Calculated properties

crystal; case; functional; remark; result
α-cristobalite SiO2(101) with 4.9 Q³ silanols/nm²; Sr atom (bonded to 10 C, and to 2 O of the surface) of intact adsorbed Sr(C5Me5)2, coverage 0.61 per nm²; r²SCAN on r²SCAN+rVV10 geometries; at best metastable, as a reacted form is lower; "Sr Bader charge (ground state) 1.56 e; final-state partial charge on Sr from Bader analysis, including the charge of the core hole 1.98 e; gain in QTAIM electron population of the adsorbate due to the core hole (exaggerates the charge transfer) 0.07"
Sr adatom on a free-standing 1T-HfSe2 monolayer containing a single top-layer Se vacancy; where it lands from above; r²SCAN+rVV10; -; "Bader effective charge of Sr, positive for electron loss 1.42 e; nearest-neighbour Sr–Se distance 3.10 Å; nearest-neighbour Sr–Hf distance 3.60 Å"